Computed values

Compound & Space group & Theory & Calculated band gap by G0W0 [eV] \\
\hline
K$_{3}$SbSe$_{3}$ & P2$_{1}$3, #198 & G₀W₀@r2SCAN & 3.95 \\